Calculated properties

compound; symmetry; system; functional; remark; result
beta-GaSe; -; two-dimensional crystal, 2-layer slab; r2SCAN+D3(BJ); -; directionally averaged hole effective mass (harmonic mean) 2.856 m0
WTeMo2O12; P4, no. 75; -; RPBE; doubtful; directionally averaged hole effective mass (harmonic mean) 3.350 m0
ordered SnSi1.5Ge0.5C2; P1, no. 1; -; DFT (PBE); -; "directionally averaged hole effective mass (harmonic mean) 0.348 m0; E_mix (ref. Si5C4Ge and Sn5C4Ge, both I-4) 42.78 meV atom⁻¹"
Ge2SSe; P21/m; -; GLLB-SC; -; directionally averaged hole effective mass (harmonic mean) 0.531 m0
Ag2AlGaSe4; I-4; -; DFT-LDA; -; "directionally averaged hole effective mass (harmonic mean) 0.184 m0; VRH shear modulus G 20.31 GPa; Young's modulus (Voigt–Reuss–Hill average) 55.34 GPa; highest Γ-point phonon frequency of the simulation cell 348.3 cm⁻¹; E_mix (ref. AgGaSe2 and AgAlSe2, both I-42d) 1.318 meV atom⁻¹; Poisson's ratio (Voigt–Reuss–Hill average) 0.362"
Si3GeO8; P3; -; DFT (PBE); -; directionally averaged hole effective mass (harmonic mean) 1.942 m0
ScAl3O6; Cm, no. 8; -; DFT (PBEsol); -; "directionally averaged hole effective mass (harmonic mean) 2.148 m0; highest Γ-point phonon frequency of the simulation cell 818.6 cm⁻¹"
ordered Ga0.75In0.25N; Cm, no. 8; -; r2SCAN meta-GGA; -; directionally averaged hole effective mass (harmonic mean) 0.430 m0
ordered SnS0.5Se1.5; C2/m, no. 12; two-dimensional crystal, 2-layer slab; PBE+D3(BJ); -; directionally averaged hole effective mass (harmonic mean) 0.369 m0
Cu3AgBr4; P-43m, no. 215; -; r2SCAN+D4; -; "directionally averaged hole effective mass (harmonic mean) 0.666 m0; VRH shear modulus G 5.03 GPa; Young's modulus (Voigt–Reuss–Hill average) 14.58 GPa; highest Γ-point phonon frequency of the simulation cell 166.6 cm⁻¹; E_mix (ref. AgBr and CuBr, both F-43m) 9.378 meV atom⁻¹; Poisson's ratio (Voigt–Reuss–Hill average) 0.448"
GeSb2S2Te2; R3m, no. 160; -; r2SCAN+rVV10; -; directionally averaged hole effective mass (harmonic mean) 0.238 m0
HfSSe; C2/m, no. 12; two-dimensional crystal, 2-layer slab; PBE+D3(BJ); -; directionally averaged hole effective mass (harmonic mean) 0.210 m0
YSc2AlN4; Pmm2; -; DFT-LDA; doubtful: the gap is so narrow that the bands may be inverted; directionally averaged hole effective mass (harmonic mean) 0.271 m0
epsilon-InSe; P-6m2, no. 187; two-dimensional crystal, number of layers: 1; PBE+D3(BJ); doubtful; directionally averaged hole effective mass (harmonic mean) 3.556 m0
ordered Sn0.5Si0.5O2; Pmn21, no. 31; -; DFT (PBEsol); -; "directionally averaged hole effective mass (harmonic mean) 1.546 m0; highest Γ-point phonon frequency of the simulation cell 863.2 cm⁻¹"
CuI; P3m1, no. 156; two-dimensional crystal, 2-layer slab; DFT-LDA; -; directionally averaged hole effective mass (harmonic mean) 0.430 m0
Ga2Al3B3N8; Pm, no. 6; -; DFT (PBEsol); -; directionally averaged hole effective mass (harmonic mean) 0.772 m0
CdH2O2; P-3m1, no. 164; -; r2SCAN meta-GGA; -; directionally averaged hole effective mass (harmonic mean) 1.138 m0
Sc5InN6; C2/m, no. 12; -; rSCAN; -; directionally averaged hole effective mass (harmonic mean) 0.413 m0
ordered Na6ZnSe0.5S3.5; P3m1, no. 156; -; r2SCAN meta-GGA; -; "directionally averaged hole effective mass (harmonic mean) 0.848 m0; E_mix (ref. Na6ZnSe4 and Na6ZnS4, both P63mc) 1.609 meV atom⁻¹"
ordered Mo0.75W0.25Se1.5Te0.5; -; two-dimensional crystal; r2SCAN meta-GGA; -; "directionally averaged hole effective mass (harmonic mean) 0.582 m0; mixing enthalpy ΔH_mix with respect to W2Se3Te and Mo2Se3Te in the same 2D structure -2.634 meV atom⁻¹"
BiSi2TaO8; I-4m2, no. 119; -; DFT (PBE); -; "directionally averaged hole effective mass (harmonic mean) 0.595 m0; VRH shear modulus G 76.55 GPa; Young's modulus (Voigt–Reuss–Hill average) 202.0 GPa; second-order elastic constant C11 338.7 GPa; second-order elastic constant C12 51.38 GPa"
KLiTa2O6; R3; -; DFT (PBEsol); doubtful; directionally averaged hole effective mass (harmonic mean) 1.941 m0
TiGe2O6; C2/c, no. 15; -; revTPSS; -; directionally averaged hole effective mass (harmonic mean) 2.322 m0
PbSb2Te4; -; two-dimensional crystal; r2SCAN meta-GGA; -; directionally averaged hole effective mass (harmonic mean) 0.279 m0
AlInGa2Zn2O8; Pm; -; DFT (PBE); doubtful; directionally averaged hole effective mass (harmonic mean) 1.188 m0
ordered Sr0.5Ca0.5H2; Pmc21, no. 26; -; DFT-LDA; -; directionally averaged hole effective mass (harmonic mean) 2.671 m0
GeBi2Te4; R3m, no. 160; -; DFT (PBE); -; directionally averaged hole effective mass (harmonic mean) 0.238 m0
Ge4Se3Te; Cmc21; -; DFT-LDA; -; directionally averaged hole effective mass (harmonic mean) 0.332 m0
ordered CdAl1.5In0.5O4; R-3m, no. 166; -; DFT (PBE); -; "directionally averaged hole effective mass (harmonic mean) 1.775 m0; E_mix (ref. CdIn2O4 and CdAl2O4, both Fd-3m) 19.32 meV atom⁻¹"
ordered YAl0.5Ga0.5O3; R-3, no. 148; -; revPBE; -; directionally averaged hole effective mass (harmonic mean) 1.041 m0
Bi4Se3S3; P2/m; -; vdW-DF-C09; -; "directionally averaged hole effective mass (harmonic mean) 0.167 m0; E_mix (ref. Bi2Se3 and Bi2S3, both R-3m) 8.274 meV atom⁻¹"